Within vdW-DF-cx, Sn_{Ga} in Ga₂GeO₄ (Ama2) (substitution level 1/12) (remark: doubtful: it includes the strain energy of another functional's geometry) is found to have a substitution energy of 2.20 eV.
Within WC, Au substituting for Zn in CaZnIn5 (P4/mmm) (1 in 4) (remark: doubtful: it includes the strain energy of another functional's geometry) is found to have a substitution energy of -0.72 eV.
Within PET-MAD-S 1.6 (machine-learned potential), Mo_{Nb} in Nb₃S₄ (P6₃/m) (substitution level 1/12) is found to have a substitution energy of 1.27 eV.
Cd_{Ga} (4-fold site) in CoGa₄RuSc₃ (P3) (substitution level 1/12) was studied in PET-OMAD-S (machine-learned potential), where its substitution energy equals 1.06 eV.